DFT results

When Sc14K4Se21 (C2/m, #12) is calculated with LDA, the K0 is 44 GPa.
We ran HSE06 on SnHf2CaS6 (C2/m, #12) and found that its calculated bandgap is 2.0 eV.
We ran r²SCAN on the neutral selenium vacancy (VSe) in CaSr8BaSi4Se8 (Pmn21, #31) (Se-rich) and found that its E_form is 4.8 eV.
We ran HSE06 on Al6ZnAs4Se4 (F-43m, #216) and found that its calculated bandgap is 2.1 eV.
When Zn9O8F2 (P-4m2, #115) is calculated with r²SCAN, the mean atomic volume is 12 A^3/atom.
We ran r²SCAN on Sc24BaS25 (I4/m, #87) and found that its shear modulus G is 56 GPa and its E is 141 GPa.
When Cu5TlS3 (Cmcm, #63) is calculated with r²SCAN, the mean atomic volume is 18 A^3/atom.
When ZnCdHg2S4 (Cm, #8) is calculated with r²SCAN, the formation energy from the elements is -0.5 eV per atom.
When MgCa3Sb3 (R3c, #161) is calculated with r²SCAN, the ρ_calc is 4.20 g/cm³, the energy above the convex hull of competing phases is 124 meV/atom, the cohesive energy Ec is 3.19 eV per atom and the DOS(EF) is 0.76 per eV per atom.
When Co4Fe3Si (Im-3m, #229) is calculated with r²SCAN, the K0 is 209 GPa.
We ran r²SCAN on Y2HfN3 (C2/m) and found that its K0 is 204 GPa.
When In4Ga3O9(AsO4) (R3) is calculated with HSE06, the calculated bandgap is 2.6 eV.
We ran r2SCAN+U on ilmenite-type nickel(II) titanate and found that its shear modulus G is 92 GPa and its E is 240 GPa.
When Mg3As2 (magnesium arsenide) (Ia-3, #206) (spin-unpolarized) is calculated with r2SCAN+rVV10, the ρ_calc is 3.16 g/cm³ and the cohesive energy Ec is 3.09 eV per atom. In the lab, Mg3As2 (D5_3, Ia-3) shows a density of 3.165 g/cm³.
We ran r2SCAN+rVV10 on the (010) surface of Ga3AlO6 (Pna21) and found that its semilocal IP is 8.11 eV and its EA (semi-local DFT) is 4.44 eV.
When the (0001) surface of V3NiO6 (R3, #146) is calculated with r²SCAN, the surface formation energy is 1.3 J/m^2.
When Al2Ni3Ge (P4/mmm, #123) is calculated with r²SCAN, the formation energy from the elements is -0.4 eV per atom.
When In4Se5S (I-4m2) is calculated with HSE06, the calculated bandgap is 0.7 eV.
We ran r²SCAN on ZnKAs (P4/nmm, #129) and found that its ρ_calc is 4.10 g/cm³, its energy above the convex hull of competing phases is 41 meV/atom and its cohesive energy Ec is 2.30 eV per atom.
When AlInCdO4 (P4122, #91) is calculated with r²SCAN, the formation energy from the elements is -2.2 eV per atom.
We ran r²SCAN on the (041) surface of Cu4NiBa5 (Cmcm, #63) (spin-unpolarized) and found that its electron work function is 2.4 eV.
When the (151) surface of In4Mg3 (Cmmm, #65) is calculated with r2SCAN+rVV10, the surface formation energy is 0.7 J/m^2.
We ran band alignment in G0W0 (on r2SCAN's bands) on the (10-10) surface of AlZnLa3SeS6 (P63, #173) and found that its G₀W₀ ionisation potential (IP) is 5.88 eV, its depth of the G0W0 quasiparticle conduction band edge below the vacuum level is 2.92 eV, its E_CBM − E(H⁺/H₂) at pH 7 (G0W0, vacuum energy scale) is 1.10 eV, its OER overpotential χ(O₂) supplied by the G₀W₀ valence band edge at pH 7 is 0.62 eV and its lesser of the water reduction and oxidation margins at pH 7 from G_0W_0 band edges of the most stable face is 0.62 eV.
We ran r2SCANh on PtGe11O24 (C2/c) and found that its formation energy from the elements is -1.7 eV per atom.
When ReAuN2 (P-6m2, #187) is calculated with r²SCAN, the mean atomic volume is 12 A^3/atom.
We ran r²SCAN on MgRu8Ga23 (C2/m) and found that its ρ_calc is 7.18 g/cm³, its energy above the convex hull of competing phases is 18 meV/atom, its cohesive energy Ec is 4.04 eV per atom and its DOS(EF) is 0.23 per eV per atom.
When NaIrO3 (R-3) is calculated with r²SCAN, the largest site-resolved magnetic moment is 0.44 μB, the Js is 0.00 T and the min(E_non-FM) − EFM is -16 meV per magnetic atom.
When Zr10In3Li2N15 (C2, #5) is calculated with r²SCAN, the formation energy from the elements is -1.4 eV per atom.
When Ti2Sb3S4 (P21/m, #11) is calculated with r2SCAN+D4, the mean atomic volume is 23 A^3/atom.
When ZnTa2O6 (zinc tantalate) (R3, #146) (temperature: 300) is calculated with Boltzmann equation in r2SCAN, the direction-averaged lattice contribution to the thermal conductivity at 300 K from Boltzmann transport theory at the r2SCAN level is 2.89 W/(m K), the smallest eigenvalue of the κL tensor at 300 K (r2SCAN-BTE) is 2.65 W/(m K), the κL anisotropy (max/min) at 300 K from the r²SCAN phonon BTE is 1.27, the mean relative phonon linewidth at 300 K (BTE, r2SCAN) is 4.04 % and the wave-like tunneling fraction of the lattice thermal conductivity at 300 K from the Boltzmann transport equation with r2SCAN is 18.12 %.
We ran r²SCAN on FePtAl2 (P4/mmm) and found that its ρ_calc is 9.46 g/cm³, its energy above the convex hull of competing phases is 99 meV/atom, its cohesive energy Ec is 5.05 eV per atom and its DOS(EF) is 0.27 per eV per atom.
We ran HSE06 on ordered Mg0.5Zn0.5As (P212121, #19) and found that its calculated bandgap is 1.1 eV.